Calculated properties

interstitial O at the interfaces of SiO2 with both polar surfaces of 4H-SiC, 0.3 Å into the 4H-SiC from interface 1, the Si face, (0001), of 4H-SiC against SiO2, bonded to 1 C + 1 Si at charge 0, bonded to 4 Si at charge -2, Fermi level at the VBM of 4H-SiC, against O2 molecules by DFT (r2SCAN) (remark: one site in one model; its depth differs with its charge; not checked against measurements) => E_f (q = -1) 4.68 eV, E_f (q = -2) 5.46 eV
non-crystalline Ga-Zn oxide of metal composition Ga:Zn = 1:5, O atom (bonded to 1 Ga and 2 Zn; 3.69 Å from the defect) at an O vacancy (charge 0; the missing O was bonded to 1 Ga and 3 Zn; nearest metals Ga at 1.6 Å, Zn at 1.7 Å, Zn at 2.6 Å, Zn at 2.8 Å and Ga at 3.2 Å) by LAK on r2SCAN geometries (remark: such values missed their lab check; a learned potential made the glass) => ¹⁷O quadrupole coupling constant (C_Q) 3.62 MHz
rutile (TiO2), substitutional gold impurity at the titanium site, spin moment 1 μB at q = 0, 0 μB at q = -1, metastable structure at q = 0 and -1 by DFT (r2SCAN) (remark: one charge is never the lowest (negative U); depends on the cell's size; the host also self-traps holes; a lower state was found; from an extrapolated curve; such barriers missed their lab check, and real ones can be far lower) => classical barrier for hole capture at charge state -1 (configuration-coordinate diagram) 0.00 eV
Al-precovered Mo(110) (14.3 Al per nm²) with adsorbed Al(CH3)3, surface cell area 1.12 nm² by optB88-vdW//rev-vdW-DF2 (remark: the same calculation in rev-vdW-DF2 missed its lab check on clean surfaces; an adsorbed state may be short-lived) => adsorption energy E_ads (negative = bound) -0.69 eV, shift in adsorption energy vs. the clean surface (positive if weaker) 1.08 eV
the gas-phase protolysis Hf(CH3O)3F + CH3OH → Hf(CH3O)4 + HF by transition-state theory with Eckart tunneling on r2SCAN-D4//ωB97X-D3(BJ) (remark: the same calculation in ωB97M-V missed its lab check on rates; in ωB97M-V at 300 °C it's limited by the products' separation, so only an upper bound) => decadic logarithm of the reaction rate constant in cm³ per molecule per second at 100 °C in the high-pressure limit -17.8, decadic logarithm of the reaction rate constant in cm³ per molecule per second at 200 °C in the high-pressure limit -16.3, decadic logarithm of the reaction rate constant in cm³ per molecule per second at 300 °C in the high-pressure limit -15.4, decadic logarithm of the reaction rate constant in cm³ per molecule per second at 400 °C in the high-pressure limit -14.8
(10-10) α-quartz SiO2 bearing 7.6 vicinal OH groups per nm², etch step (*O)SiF3 + HF(g) + NH3(g) → *OH + NH3(g) + SiF4(g) (HF breaking the last Si-O back bond, with NH3 as the proton's relay; once the site has reacted with 2 HF), 1.31 nm² surface cell by HSE06-D3(BJ)//r2SCAN+rVV10 (remark: r2SCAN+rVV10 missed its lab check on barriers; a higher saddle may lie on the way) => energy of the transition state with respect to the infinitely separated reactants -0.13 eV, reverse activation energy relative to the adsorbed products 0.99 eV
aqueous cleavage of the Ge-O bond of Ge(GeH3)2(OH)-OGeH3 (a cluster model of germanium's native oxide) by acid hydrolysis with H3O⁺, extra explicit waters: 3, etchant: 1 M, mechanism: associative by r2SCAN-D4/SMD//B3LYP-D4 (remark: this method missed its lab check; the change with temperature is unreliable) => log10(k_Eyring/s⁻¹) per bond at 80 °C with 1 mol/L etchant 5.9, log10(k_Eyring/s⁻¹) per bond at 160 °C with 1 mol/L etchant 5.4
otherwise clean GaAs(111)A (2×2), reaction C2H5* + H* → C2H6(g) (recombinative desorption) at two bonded surface atoms (Ga-C2H5 and As-H), 1.66 nm² surface cell by RPBE//r2SCAN+rVV10 (remark: r2SCAN+rVV10 missed its lab check on barriers; a higher saddle may lie on the way) => forward activation energy 1.40 eV, reverse activation energy from the adsorbed products 2.28 eV
loss of H⁺ and 2 H2O from [Pb(HSO4)(H2O)5]⁺ in water to give [Pb(SO4)(H2O)3], ligand, in any protonation state: sulfate by ωB97M-V/C-PCM//B3LYP-D4 with no outer waters and a literature proton hydration energy (remark: the same calculation in ωB97M-V/SMD missed its lab check) => acid ionization constant (pK_a) at 25 °C -3.2
clean (110)-oriented InAs surface, reaction Te (adatom) + As (top layer) → Te (top layer) + As (adatom) (an adatom's exchange into the top layer), 1.57 nm² surface cell by RPBE//r2SCAN+rVV10 (remark: not checked against measurements) => activation energy (largest minimum-to-saddle rise) 0.62 eV, ΔE‡_rev, largest rise from a minimum to a saddle 0.56 eV
(110)-oriented rutile SnO2 with a bare surface, ligand transfer O* + COF2 → O-COF* + F*, which hands F to a top Sn atom (originally bonded to 5 O), 1.29 nm² surface cell by r2SCAN+rVV10 (remark: sensitive to the slab's thickness; the saddle covers only a later part of the step) => net Bader charge on the reacting Sn atom at the saddle point 2.56 e, net Bader charge on the reacting O atom at the saddle point -1.24 e, net Bader charge on the reacting C atom at the saddle point 2.35 e, net Bader charge on the reacting F atom at the saddle point -0.65 e
cubic Cu in Fm-3m, substitutional-interstitial V-C pair (V on the Cu site), 108-site cell, d_pair = 4.06 Å, 1 host neighbor in common, CN(C–Cu) = 6 by RPBE on rescaled r2SCAN geometries (remark: not checked against measurements) => binding energy E_b (positive values indicate an attractive interaction) 0.018 eV
hydrogenated amorphous silicon, with 10% H (modelled as H12Si108), one H2 molecule, at one cell's bottleneck, in a ring of 13 Si atoms, centred 1.4 Å from the nearest atom of the undisturbed glass, closest contact H to H 1.62 Å by r2SCAN+rVV10 (remark: a learned potential made the glass; for the intact gas, which may also react with the glass) => distance covered in the barrier-crossing hop 5.4 angstrom, maximum net displacement of a glass atom in the jump over the barrier 0.1 angstrom, saddle-point energy of that single hop relative to its higher-energy endpoint (lower-precision settings) 0.86 eV, activation energy for that single hop out of the deeper well (coarser computational settings) 0.87 eV
non-crystalline In-Ga oxide of metal composition In:Ga = 2:1, O atom (bonded to 3 In and 1 Ga; 3.64 Å from the defect) at interstitial H (charge -1; as a hydroxyl; nearest metals In at 2.5 Å, In at 2.7 Å, In at 2.7 Å, In at 2.7 Å and In at 2.8 Å) by LAK on r2SCAN geometries (remark: such values missed their lab check; a learned potential made the glass; metals trap two of the electrons, and in HSE06 such forms are almost never as stable as charge +1; includes a lasting rearrangement of the glass; the sign means little, as η is near 1) => ¹⁷O quadrupole coupling constant (C_Q) -2.81 MHz
WO3 in non-crystalline form, reaction W-O + NH3 → W-NH2 + H-O of one molecule with one W-O bond, at one 1.69 Å bond picked as typical, with the attacked W bonded to 6 O, and the leaving O to 1 W, with the molecule beside it, before it reacts by r2SCAN+rVV10 (remark: a learned potential made the glass; other bonds change too; its cells are open ones, with large voids) => internuclear distance r between the attacked tungsten and the leaving oxygen 1.70 angstrom, W(attacked)–N(molecule) distance 4.19 angstrom, N(molecule)–H(transferred) distance 1.03 angstrom, r(leaving O···transferred H) 2.49 angstrom
a Si dangling bond (backed by three O) near the interface of SiO2 on Si(110), 4.3 Å into the amorphous SiO2 from interface 2, total charge 0, reaction: Si-H + HCl → Si-Cl + H2 by hybrid DFT (HSE06) (remark: one path at one site in one model; the reactants have a lower arrangement; not checked against measurements) => E_rel of the initial state (ref. charge-neutral passivated site alone and free HCl) 1.27 eV
initially clean α-Al2O3(1-102) surface with 1.6 O atoms per nm² each replaced by 2 Br, 1.22 nm² surface cell by r2SCAN+rVV10 (remark: a rebuilt layer, which a real surface needn't reach; from a provisional projection) => mean ICOHP per Br–Al bond, added Br with 2 Al neighbours -4.08 eV, mean BO(Br–Al) by ICOBI, added Br bonded to 2 Al 0.54
amorphous mixed oxide of indium, gallium and zinc in the atomic proportions 3:2:1, In atom (bonded to 6 O; 3.94 Å from the defect) at interstitial H (charge +1; as a hydroxyl; nearest metals Zn at 2.4 Å, In at 2.5 Å, Zn at 2.5 Å, Ga at 2.6 Å and Zn at 2.7 Å) by DFT (r2SCAN) (remark: not checked against measurements; a learned potential made the glass; without the cell's charged background, about 0.2 eV higher per unit of positive charge; with the core hole its sign may differ) => In 1s binding energy shift in the initial-state approximation, relative to the In mean in the pristine film 0.43 eV, initial-state indium 1s core-electron binding energy minus that of the same atom without the defect 0.15 eV
bare Ga2O3(010) in its β phase, ordered monolayer of the alcohol C12H26O (R-OH → RO* + H*, R = dodecyl, H* on a surface anion) by r2SCAN+rVV10 on rev-vdW-DF2 geometries (remark: not checked against measurements; the uncoated surface has a lower, rebuilt form; a small difference, which magnifies errors) => reaction energy ΔE_r per molecule inserted into the monolayer (from 2.91 to 4.37 molecules/nm², negative if downhill) -2.5 eV
amorphous HfAl2O5, reaction Al-O + HCl → Al-Cl + H-O of one molecule with one Al-O bond, at one 1.99 Å bond picked for a low transition state, with the attacked Al bonded to 5 O, and the leaving O to 2 Al and 1 Hf at angles of 86° and 130° to the bond by r2SCAN+rVV10 (remark: a learned potential made the glass; other bonds change too; the molecule falls apart with no barrier) => ZPVE contribution to the reaction energy ΔE_r (w.r.t. the gas-phase reactant and guest-free glass) 0.18 eV
rhombohedral LaAlO3, zinc interstitial defect by r2SCAN with HSE06 band edges (remark: a lower state may be missing; such peaks were too low in GaN) => vertical emission energy for radiative hole capture by the +1 state 3.44 eV
the reaction Si2H6* → SiH3SiH2* + H* on Si-terminated tetragonal MoSi2(112) precovered with 8.1 Cl per nm², 1.24 nm² cell by harmonic transition-state theory on r2SCAN+rVV10//rev-vdW-DF2 (remark: the same calculation in rev-vdW-DF2 missed its lab check on clean surfaces' barriers; the layer has a lower arrangement that the search missed; the saddle has no imaginary mode on a rigid slab; the surface itself rearranges; the layer rearranges into a higher form than its reference, and a lower one may exist; may include a further rebuilding of the surface) => log10 of the probability of reaction per impinging gas molecule at 300 °C, provided the layer does not block it -8.3
4H-SiC(0001), with one OH on each top Si atom, ordered monolayer of the aminosilane C14H16F17NSi (O-H* + R-SiMe2(NMe2) → O-SiMe2R* + HNMe2, R = 1H,1H,2H,2H-perfluorodecyl) by r2SCAN+rVV10 on rev-vdW-DF2 geometries (remark: not checked against measurements; on the hexagonally stacked one of this polytype's two terraces; a small difference, which magnifies errors; at one density or more, the reference surface relaxed to a lower form) => reaction energy ΔE_r per molecule inserted into the monolayer (from 2.04 to 2.44 molecules/nm², negative if downhill) 0.0 eV, reaction energy ΔE_r per molecule inserted into the monolayer (from 2.44 to 3.05 molecules/nm², negative if downhill) -1.1 eV
reaction RuCl4* + AlCl2* → AlCl3* + RuCl3* on the Al/Ru-terminated RuAl(110) surface by harmonic transition-state theory on optB88-vdW//rev-vdW-DF2 (remark: the same calculation in rev-vdW-DF2 missed its lab check on barriers; close to its periodic image, so may depend on the cell's size; the saddle is only one stage's, and another may be higher; DFT didn't follow the whole path) => log10 of the forward rate constant in site⁻¹ s⁻¹ at 200 °C and unit coverages 5.6, log10 of the forward rate constant in site⁻¹ s⁻¹ at 300 °C and unit coverages 7.0, log10 of the forward rate constant in site⁻¹ s⁻¹ at 400 °C and unit coverages 7.9, log₁₀(k_−1/s⁻¹), reverse step, per site with θ = 1 for each reacting adsorbate, T = 300 °C 9.2
adsorbate-free Al (111) facet, W atom (in C6O5W; bonded to 6 C, and to Al of the surface) of reacted W(CO)6 (split into C6O5W (on Al) and O (on Al)), surface concentration Γ = 0.91 nm⁻² by r2SCAN ΔSCF on r2SCAN+rVV10 geometries (remark: its lab check passed, but had no case like this; its calibration, in a metal, may not carry over; other products may be lower; less sure for a transition metal in a compound) => W 4f7/2 binding energy (referenced to the Fermi level, calibrated to one measured line) 31.36 eV
one Re atom on free-standing monolayer 1H-WS2 with a vacancy of one W and all its six S neighbours by r2SCAN+rVV10 (remark: this method missed its lab check; the empty opening is metastable) => binding strength at the deepest site, measured from the isolated atom (positive if bound) 8.54 eV, formation energy at the most stable site, referenced to bulk Re -0.58 eV, energy of the lowest-energy site referenced to the adatom on the pristine sheet -7.39 eV
non-crystalline In-Zn oxide of metal composition In:Zn = 1:5, O atom (bonded to 3 In and 1 Zn; 3.18 Å from the defect) at an O vacancy (charge +2; the missing O was bonded to 1 In and 3 Zn; nearest metals Zn at 2.0 Å, Zn at 2.2 Å, Zn at 2.5 Å, In at 2.6 Å and In at 3.3 Å) by LAK on r2SCAN geometries (remark: such values missed their lab check; a learned potential made the glass) => ¹⁷O quadrupole coupling constant (C_Q) 2.97 MHz
PtSe2(1L)/Al2Se3(1L) stack (polar Al2Se3, α-In2Se3 prototype), 1×1-on-1×1 interface, polar layer strained to the common lattice, its dipole oriented away from the PtSe2 adjoining its hexacoordinate side by rev-vdW-DF2 with spin-orbit coupling (remark: not checked against measurements) => VBM relative to the vacuum level above (at 0.28 of the way from Γ to K) -5.686 eV, layer 1 contribution to the VBM (layers counted from the bottom) 11 %, layer 2 contribution to the VBM (layers counted from the bottom) 89 %, conduction band minimum at M relative to the top vacuum level -5.109 eV, layer 1 contribution to the CBM (layers counted from the bottom) 96 %, layer 2 contribution to the CBM (layers counted from the bottom) 4 %
H-terminated Ge(100)-(2×1) with one H per dimer atom, reaction Ge-H* + Zr(NMe2)4 → Ge-NMe2* + ZrH(NMe2)3 (ligand's swap with surface hydrogen), 1.28 nm² surface cell by HSE06-D3(BJ)//r2SCAN+rVV10 (remark: not checked against measurements) => energy of adsorption before reaction, with negative values for bound states -0.85 eV, reaction energy from separated reactants to separated products 0.77 eV, E(adsorbed products) − E(separated reactants), before desorption -0.52 eV, product desorption energy 1.29 eV
gaseous SbHCl, name: chlorohydridoantimony by binary-encounter-Bethe (BEB) theory on Hartree-Fock orbitals with an ωB97M-V threshold (remark: this method missed its lab check) => peak total electron-impact ionisation cross-section 8.34 Å²
vapor-phase conversion of MoBr4 to Mo(N(CH3)2)Br3 by protonolysis with HN(CH3)2 (byproduct HBr) by ωB97X-D3(BJ) => reacting Mo-Br bond length in reactant 1 2.36 angstrom, Mayer bond order in reactant 1 of the Mo–Br bond involved in the reaction 1.17, q_Hirshfeld(Mo) in the first reactant 0.49 e, length of the reacting H–N bond in the second reactant 1.01 angstrom, H-N Mayer BO (reacting bond, reactant 2) 0.98
nitrogen vacancy near the SiO2/GaN(1-100) interface, 1.8 Å into the GaN from interface 2, at a site bonded to 4 Ga, Fermi level at the VBM of GaN, against N2 molecules by HISS (remark: one site in one model; the defect moves or rebonds away from this site; a charge may be bound only by the small cell; not checked against measurements) => E_f (q = +3) -3.73 eV